PBEsol run on MnFe3PtPd, (110)-oriented slab, thickness: approx. 8 Å, indexing: ordered cell (remark: doubtful) finished: work function = 5.0 eV
HSE06 run on IrIn3(100) slab (space group Pnma), thickness t = 7.5 Å finished: work function = 4.0 eV
HSE06 run on MoPt4(110) slab (space group I4/mmm), thickness t = 5.8 Å finished: work function = 5.2 eV
HSEsol+SOC run on Ir2PdSi2(100) slab (space group P4/mbm), thickness t = 17.5 Å finished: work function = 5.1 eV
HSE06 run on platinum monoboride(100) slab (space group I4/mmm), thickness t = 9.5 Å finished: work function = 5.1 eV
r²SCAN+D3(BJ)-ATM run on ZnAl3(110) slab (space group P4/mmm), thickness t = 4.0 Å finished: work function = 4.4 eV
HSEsol run on Cs2TlMnCl6, (110) film, about 8 Å thick (on the ordered crystal's own axes), with Br for the outermost Cl (remark: doubtful: this k-mesh is coarse for a metal) finished: work function = 5.9 eV
PBEsol run on α-neptunium(001) slab, thickness t = 8.3 Å finished: work function = 2.9 eV
r2SCAN run on HfNi2Cu(100) slab (space group I4/mmm), thickness t = 5.6 Å finished: work function = 4.1 eV
LDA run on Ni6Ge2Si(10-10) slab (space group P-62m), thickness t = 22.2 Å finished: work function = 4.9 eV
HSE06 run on SrNi4Sn2, (101)-oriented slab, roughly 8 angstroms thick finished: work function = 3.7 eV
SCAN+rVV10 run on BaSc2As2(101) slab (space group I4/mmm), thickness t = 4.2 Å finished: work function = 3.1 eV
r2SCAN run on Pt3Ag5(110) slab (space group P4/mmm), thickness t = 4.0 Å finished: work function = 5.0 eV
HSEsol+SOC run on RuPdAs (space group F-43m), (110) surface, 8.1 Å film finished: work function = 4.8 eV
r2SCAN run on Mg2ZnN2(100) slab (space group I4/mmm), thickness t = 7.8 Å (remark: doubtful) finished: work function = 3.8 eV
HSE06 run on Nb5GaSn2(100) slab (space group C2/c), thickness t = 10.6 Å finished: work function = 4.3 eV